Computed values

ordered In₀.₈Al₀.₂P (R3m, rhombohedral) (ε_[0001] = -1%, uniaxial) was studied in vdW-DF-cx, where its mean electron effective mass equals 0.09 electron masses. Within DFT-LDA, Si₂CGe (I-42d, tetragonal) ((001)-plane biaxial strain: +2%, cell clamped out of plane) is found to have a mean electron effective mass of 0.24 electron masses. Within DFT (PBEsol), ordered Mg₀.₆Cd₀.₄O (Immm, orthorhombic) ((001)-plane biaxial strain: +3%, cell clamped out of plane) is found to have a mean electron effective mass of 0.23 electron masses. Within r2SCAN+rVV10, ordered PbHf₀.₅Ti₀.₅O₃ (P4/mmm, tetragonal) (remark: doubtful: the differences between the cells may be largely numerical noise or rounding) is found to have a mean electron effective mass of 0.80 electron masses. Na2TaNbO6 (P4/mmm) was studied in DFT (PBEsol) (remark: doubtful), where its mean electron effective mass equals 0.40 electron masses. SrPbZr₂O₆ (Pmm2, orthorhombic) was studied in DFT (PBE) (remark: doubtful), where its mean electron effective mass equals 1.25 electron masses. Within DFT (PBE), ordered Rb₀.₅Na₀.₅O₄I (R-3m, rhombohedral) is found to have a mean electron effective mass of 0.61 electron masses. yttrium niobate (YNbO₄) (P-4m2, tetragonal) was studied in DFT (PBEsol) (remark: doubtful), where its mean electron effective mass equals 0.59 electron masses.